First-principles data

DFT-r2SCAN predicts that the (010) surface of AuAg4Al (Cmmm) (12.5 Å film) has an E_vac − EF of 4.32 eV. mBEEF gives the Sc3S2(0001) surface (R-3c) (8.8 Å thick film) an E_vac − EF of 4.23 eV. HSE03 predicts that the (010) surface of V4W5 (C2/m) (6.5 Å film) has an E_vac − EF of 4.95 eV. DFT-r2SCAN predicts that the Pd6CuAl2(100) surface (Fmmm) (8.0 Å thick film) has an E_vac − EF of 4.74 eV. DFT (LDA) predicts that a (110) film of TiMoGe4 (about 8 Å thick (on the ordered crystal's own axes)) has an E_vac − EF of 4.33 eV. DFT-PBEsol predicts that the (10-10) surface of Y3Cu2In3 (P-62m) (19.4 Å film) has an E_vac − EF of 3.45 eV. optB88-vdW gives a (001)-oriented film of ZrTi3Nb3 (~15 Å thick, indexed on the ordered crystal's axes) an E_vac − EF of 3.55 eV. DFT-r2SCAN gives the CrB-type vanadium monoboride(100) surface (9.0 Å thick film) an E_vac − EF of 4.17 eV. DFT-r2SCAN predicts that the CoPtCuAl5(110) surface (P4mm) (4.0 Å thick film) has an E_vac − EF of 4.53 eV. DFT-HSE06 predicts that a sheet of TaTe2 has an E_vac − EF of 5.03 eV. EV93 gives the LaNiGeN(100) surface (P4/nmm) (3.8 Å thick film) an E_vac − EF of 2.53 eV. r2SCAN+rVV10 predicts that the (0001) surface of Co2Ni3Cu (P-3m1) (18.2 Å film) has an E_vac − EF of 4.87 eV.